Compound; System; Method; Remark; Initial-state Ru 3d XPS shift produced by the defect at a single atomic site 3.2 Å from its center [eV]; Initial-state Ru 3d XPS shift produced by the defect at a single atomic site 3.3 Å from its center [eV]; Initial-state Ru 3d XPS shift produced by the defect at a single atomic site 3.6 Å from its center [eV]; Initial-state Si 2p XPS shift produced by the defect at a single atomic site 3.6 Å from its center [eV]; Initial-state Ru 3d XPS shift produced by the defect at a single atomic site 3.8 Å from its center [eV]; Initial-state O 1s XPS shift produced by the defect at a single atomic site 3.9 Å from its center [eV]
sandwich of non-crystalline SiO2 between ruthenium (0001) slabs enriched in oxygen by 1.1 atoms per nm²; "La on Si's site (2.8 Å into the amorphous SiO2 from the electrode's outer plane; nearest its centre are La at 0.0 Å, O at 2.2 Å and O at 2.3 Å) in a stack"; PBEsol on r²SCAN geometries; "atoms' shifts narrowly missed their lab check; one small model of the interface"; -0.23; -0.04; 0.07; -0.89; 0.22; -0.38